Computed values

unimolecular decomposition of HfCl2Br2(g) to HfCl2Br(g) and Br(g) / B2GP-PLYP-D3(BJ)//ωB97X-D3(BJ) (remark: not checked against measurements) / bond dissociation energy at 0 K 4.61 eV
unimolecular decomposition of WF2(g) to WF(g) and F(g) / PBE0-D3(BJ)//ωB97X-D3(BJ) (remark: not checked against measurements; a ground state's spin is unsure) / bond dissociation energy at 0 K 6.02 eV
gas-phase dissociation ZrCl(OMe)3 → ZrCl(OMe)2 + OCH3 / r²SCAN-D4//ωB97X-D3(BJ) (remark: not checked against measurements) / bond dissociation energy at 0 K 4.67 eV
gas-phase dissociation HfCp2(OH) → HfCp2 + OH / ωB97M-V//ωB97X-D3(BJ) (remark: not checked against measurements; a ground state's spin is unsure) / bond dissociation energy at 0 K 5.57 eV